First-principles data

We ran DFT-HSE06 on ThSbSe in P4/nmm and found that its calculated energy gap is 0.0 eV.
When K2Ac2NpS6 in C2/m is calculated with r2SCAN+rVV10, the n(Np 5f) per atom summed over filled states is 3.9, the occupied Np 5f band center relative to the valence band maximum is -0.64 eV, the n(S 3p) per atom summed over filled states is 4.7 and the occupied S 3p band center relative to the valence band maximum is -1.67 eV.
When Mg2CrF6 in P42/mnm is calculated with r2SCAN+U, the dE_g/dP is 3.6 meV/GPa, the calculated ∂E_g/∂(ln V) is -0.38 eV, the calculated volume deformation potential of the minimum direct band gap is -0.38 eV, the d(log moment)/d(log volume) is 0.01 and the bulk modulus is 106 GPa.
When In2GaSn2 in C2/m is calculated with DFT-r2SCAN, the V_zz(In) is 5.38 ×10²¹ V/m², the η of the EFG at In is 0.60, the unsigned quadrupole coupling constant (QCC) of In is 100 MHz, the highest In NQR frequency is 16.3 MHz, the V_zz(Ga) is -2.88 ×10²¹ V/m² and the η of the EFG at Ga is 0.23.
We ran DFT-r2SCAN on Sc2Mo3Si4 in P21/c and found that its V_zz(Sc) is -0.95 ×10²¹ V/m², its η of the EFG at Sc is 0.72, its unsigned quadrupole coupling constant (QCC) of Sc is 5.06 MHz and its highest Sc NQR frequency is 1.03 MHz.
When TaTeSe in P21/m is calculated with r2SCAN+rVV10, the n(Ta 5d) per atom summed over filled states is 4.0, the centroid of the occupied Ta 5d PDOS (E_F = 0) is -3.23 eV, the n(Te 5s) per atom summed over filled states is 1.8, the centroid of the occupied Te 5s PDOS (E_F = 0) is -11.65 eV, the n(Te 5p) per atom summed over filled states is 4.2 and the centroid of the occupied Te 5p PDOS (E_F = 0) is -3.28 eV.
When SrNi4Sb12 in Im-3 is calculated with DFT-r2SCAN, the absorption cross section per particle volume (C_abs/V) for a small sphere immersed in water, 400 to 700 nm is 12 μm²/μm³ and the absorption cross section per particle volume (C_abs/V) for a small sphere immersed in water, 700 to 1350 nm is 4.5 μm²/μm³.
When Ca3Hf3TaN8 in R-3m is calculated with DFT-r2SCAN, the N(E_F) is 0.22 per eV per atom.
When Th2TiN4 in Cmce is calculated with DFT-r2SCAN, the formation energy relative to the convex hull is 0.0 meV per atom, the cohesive energy per atom is 6.95 eV/atom, the crystal density is 9.69 g/cm^3 and the formation energy E_f calculated with spin–orbit coupling (SOC) is -1.841 eV/atom.
When C10H16ClN3O3 in P-1 is calculated with r2SCAN+rVV10, the electron effective mass for density of states calculations is 12 m0, the effective density of states in the conduction band at 300 K is 1e+21 per cm³, the ΔE to next CB is 0.10 eV, the effective mass of a hole (m*_h) is 4.4 m0, the hole density-of-states effective mass is 4.3 m0 and the effective DOS N_v (T = 300 K) is 2.2e+20 per cm³.
We ran DFT-r2SCAN on Na in Im-3m (remark: metallic, and in good metals electrons carry most of the heat) and found that its electron thermal conductivity k_e at 300 K (WF law) is 240 W/(m K), its Pugh's ratio B/G is 2.65, its longitudinal wave velocity is 3.38 km/s, its S-wave velocity V_S is 1.70 km/s, its average acoustic velocity is 1.90 km/s, its Debye characteristic temperature is 169 K and its minimum lattice contribution to the thermal conductivity is 0.34 W/(m K). Experimentally, it has a longitudinal speed of sound of 3.181 km/s (cubic, 0 K), a transverse speed of sound of 1620 m/s (at 12 MHz) and a Debye temperature of 157 K (value at absolute zero).
When Pd6SnTeS in I4mm is calculated with DFT-r2SCAN, the plasma frequency is 3.41 eV, the square root of the mean-square Fermi velocity is 3.79 ×10⁵ m/s, the ρλ is 18.3 ×10⁻¹⁶ Ω m², the lowest free-carrier plasma energy is 2.38 eV, the Drude plasma energy (maximum over directions) is 3.82 eV and the ρ × λ (best axis) is 14.4 ×10⁻¹⁶ Ω m².
We ran DFT-r2SCAN on YRh8P2 in C2/m and found that its bulk modulus is 219 GPa.
When ordered Mg2.5Zn0.5In in I4/mmm is calculated with DFT-r2SCAN, the resistivity–mean free path product along the worst axis is 13.4 ×10⁻¹⁶ Ω m².
We ran DFT-r2SCAN on BaZn9Al4 in I4/mcm and found that its CIELAB lightness is 87, its CIE a* is 1, its colour coordinate b* is -2 and its C* (CIELAB color) is 3.
When ordered CuTe0.25Se0.25S0.5 in I-4 is calculated with DFT-r2SCAN, the unscreened Drude plasma frequency ħω_p is 4.02 eV, the lowest principal unscreened plasma frequency is 3.94 eV, the lowest plasmon excitation energy is 2.52 eV, the width of the transparent window on the high-energy side of the plasmon is 0.05 eV, the quasi-static Q_LSPR (−ε_1/ε_2) at 633 nm is 3.5 and the solar absorptance of an opaque sample is 28 %.